[r2SCAN] Na2PtH6 (Fm-3m): shear modulus G = 18 GPa, Young's modulus = 44 GPa
[r2SCAN+rVV10] monoclinic BaO5Sr4 (C2/m): shear modulus G = 54 GPa, Young's modulus = 136 GPa
[r2SCAN] cubic RuSe2: shear modulus G = 103 GPa, Young's modulus = 252 GPa
[r2SCAN] hexagonal C3Hf4Sb (P63/mmc): shear modulus G = 112 GPa, Young's modulus = 281 GPa
[r2SCAN] CGaNb2 MAX phase (P63/mmc): shear modulus G = 112 GPa, Young's modulus = 280 GPa
[r2SCAN] CsHPO3F (P-1): shear modulus G = 6 GPa, Young's modulus = 17 GPa
[r2SCAN+U] MnSc2O4 (Fd-3m): shear modulus G = 68 GPa, Young's modulus = 179 GPa
[r2SCAN] tetragonal Ni2SnZr2 (P4/mbm): shear modulus G = 67 GPa, Young's modulus = 175 GPa
[r2SCAN+rVV10] cubic perovskite Cl3CsSn: shear modulus G = 12 GPa, Young's modulus = 31 GPa
[r2SCAN] tetragonal O2Os (P42/mnm): shear modulus G = 109 GPa, Young's modulus = 292 GPa
[r2SCAN] monoclinic Ag2Al2SeTe3 (C2): shear modulus G = 18 GPa, Young's modulus = 47 GPa
[r2SCAN] monoclinic Ca3Li4N6Si2 (C2/m): shear modulus G = 78 GPa, Young's modulus = 188 GPa
[r2SCAN+U] orthorhombic CaO4V2 (Fddd): shear modulus G = 31 GPa, Young's modulus = 85 GPa
[r2SCAN+rVV10] monoclinic LiMnO4 (P21/c), spin polarisation off: shear modulus G = 19.8 GPa, Young's modulus = 50.8 GPa
[r2SCAN] Pd3PtCu6 (P21/m): shear modulus G = 45 GPa, Young's modulus = 123 GPa
[r2SCAN] orthorhombic BaF4Mg (Cmc21): shear modulus G = 34 GPa, Young's modulus = 86 GPa [expt.: shear modulus 33.18 GPa (orthorhombic, 293 K, Hill average of single-crystal constants, ultrasonic pulse)]
[r2SCAN] monoclinic AsZnZr2 (P21/m): shear modulus G = 77 GPa, Young's modulus = 193 GPa
[r2SCAN+rVV10] tetragonal As2Pd2Sr (I4/mmm): shear modulus G = 40 GPa, Young's modulus = 104 GPa
[r2SCAN] tetragonal Cu2Ge2Y (I4/mmm): shear modulus G = 62 GPa, Young's modulus = 156 GPa
[r2SCAN] cubic NiO3Sr: shear modulus G = 71 GPa, Young's modulus = 186 GPa
[r2SCAN+D4] P4Se5 (Pna21): shear modulus G = 6 GPa, Young's modulus = 16 GPa
[r2SCAN+rVV10] orthorhombic La2Se5Sn (Pbam): shear modulus G = 33 GPa, Young's modulus = 86 GPa
[r2SCAN] C15 HfCo2 (Fd-3m): shear modulus G = 90 GPa, Young's modulus = 232 GPa
[r2SCAN+rVV10] Mg4TeSe3 (R3m): shear modulus G = 16 GPa, Young's modulus = 43 GPa
[r2SCAN+rVV10] rhombohedral SeTeZn2 (R3m): shear modulus G = 27 GPa, Young's modulus = 70 GPa
[r2SCAN+rVV10] triclinic AsBrS5 (P1): shear modulus G = 6 GPa, Young's modulus = 15 GPa
[r2SCAN+U] monoclinic CeK2MnO4 (P2/m): shear modulus G = 40 GPa, Young's modulus = 102 GPa
[r2SCAN] tetragonal LaLi2O7Ta2 (I4/mmm): shear modulus G = 73 GPa, Young's modulus = 181 GPa
[r2SCAN] rhombohedral Fe7Mn6 (R-3m): shear modulus G = 83 GPa, Young's modulus = 202 GPa
[r2SCAN+rVV10] tetragonal AsCdNa (P4/nmm): shear modulus G = 20 GPa, Young's modulus = 51 GPa
[r2SCAN+rVV10] CsLiSO3·2H2O (Cm): shear modulus G = 11 GPa, Young's modulus = 28 GPa
[r2SCAN] rhombohedral NpO6Sr3 (R-3): shear modulus G = 34 GPa, Young's modulus = 92 GPa